{"compound": "Nb2Al3", "space_group": "C2/m", "system": "(100) surface plane, d_slab = 10.4 Å", "method": "PBEsol", "work function φ [eV]": 4.13}
{"compound": "AgCu2Al5", "space_group": "Cm", "system": "v_Cu^{0} (next to 2 Ag, 5 Al and 5 Cu), supercell of 24 atoms", "method": "SCAN+rVV10", "DOS near E_F (about ±0.4 eV) [states/eV per atom]": 0.292}